Computed values

LDA predicts that P substituting for O (site 4 of 4) in BaH2O7Cl2 in C2/c (1 in 14) has a theoretical energy gap between occupied and unoccupied states of 0.454 eV.